DFT results

Task: estimate the r2SCAN result for Ni<sub>2</sub>SrB<sub>2</sub> (111) (Cmcm) (top layer B, then Ni).
Answer: surface energy γ 1.7 J m⁻²

Q: What does r2SCAN with HSE06 band edges give for S on O's site in orthorhombic-I ZrO2 (Pbca) (site 8c at 0.13 0.71 0.37, in the growth that favours it most) (remark: further charges may be stable)?
A: The formation energy E<sub>f</sub> of the defect with charge +4 for a Fermi level at the top of the valence band is -4.95 eV, the formation energy E<sub>f</sub> of the defect with charge +3 for a Fermi level at the top of the valence band is -2.62 eV, the formation energy E<sub>f</sub> of the defect with charge +2 for a Fermi level at the top of the valence band is -1.70 eV, the formation energy E<sub>f</sub> of the defect with charge +1 for a Fermi level at the top of the valence band is 0.48 eV and the formation energy E<sub>f</sub> of the defect with charge 0 for a Fermi level at the top of the valence band is 2.10 eV.